First-principles data

Q: What does BLYP give for C4HfTa3 (space group P4/mmm)?
A: The ΔHf is -0.76 eV/atom.